Computed values

When orthorhombic Sc$_5$PdGe$_2$ (Cmcm) is calculated with DFT-r2SCAN, the average volume per atom is 20.2 A^3/atom.

We ran DFT-r2SCAN on the (010) triclinic Ta$_{35}$WN$_{18}$ surface (P1) and found that its surface energy per unit area is 2.86 J m⁻².

When Sr3TeS2 (C2/m) is calculated with r2SCAN+rVV10, the G is 30 GPa and the modulus of elasticity is 75 GPa.

When the (10$\bar{1}$1) hexagonal In$_2$Bi surface (P6$_3$/mmc) is calculated with r2SCAN+rVV10 (remark: perhaps lowered by a distortion), the surface energy per unit area is 0.49 J m⁻².

When rhombohedral Sr$_4$HfIr$_2$TaO$_{12}$ (R$\bar{3}$) is calculated with DFT-r2SCAN, the mass density is 8.36 g/cc, the E$_{compound}$ − E$_{competing}$ phases is 9 meV/atom, the cohesive energy per atom is 6.20 eV/atom and the density of states at the Fermi level is 0.31 per eV per atom.

We ran r2SCAN+rVV10 on orthorhombic CdS$_2$ (Pbca) and found that its G is 24 GPa and its modulus of elasticity is 64 GPa.

When tetragonal Hf$_2$Zr$_4$Ru$_5$Pd$_2$Ag$_2$ (I4/mmm) is calculated with DFT-r2SCAN, the net magnetization is 0.00 μB/atom.

When Zn12Sn5Si7N24 (P1) is calculated with r2SCAN+rVV10, the net magnetization is 0.00 μB/atom.